DFT-PBEsol run on yttrium scandium sulfide YSc₂S₃ (P3̄m1, no. 164), (112̄0) facet, 7.4 Å slab finished: density of states within about 0.2 eV of the Fermi level = 0.525 states/eV per atom
HSE12s run on MgLaNi₂Ga₂ intermetallic (P3̄m1, no. 164), (112̄0) facet, 6.3 Å slab (remark: doubtful: it includes the strain energy of another functional's geometry) finished: surface energy = 1.27 J/m2
DFT-r2SCAN run on ClSbSe, sulfur atom occupying a chlorine lattice site (S_Cl) in a sheet, 1/12 substitution finished: substitution energy = 1.55 eV
DFT-HSE06 run on BaPd₂Al₃ intermetallic (P6/mmm, no. 191), silver atom occupying a palladium lattice site (Ag_Pd), 1/12 substitution finished: density of states within about 0.4 eV of the Fermi level = 0.514 states/eV per atom
DFT-HSE06 run on YTi₂Al₄ intermetallic (I4/mmm, no. 139), (100) facet, 10.3 Å slab finished: density of states within about 0.2 eV of the Fermi level = 0.699 states/eV per atom
DFT-PBEsol run on LaO₆PtSb(112̄0) surface (P312, no. 149), 10.5 Å slab finished: electron affinity = 5.25 eV
DFT (LDA) run on AsCuGeZr (P4/nmm, no. 129) finished: density of states within about 0.2 eV of the Fermi level = 0.160 states/eV per atom
Hartree-Fock run on tavorite FO₄PV finished: largest spin moment on one atom = 1.004 μB